4H-SiC, Ti–C defect pair ($\mathrm{Ti_{Si}}$–$\mathrm{C_{i}}$), 4H polytype, charge state -1, point group Cs by r2SCAN => bond length C-C (at the defect) 1.382 Å, net spin moment 1 μB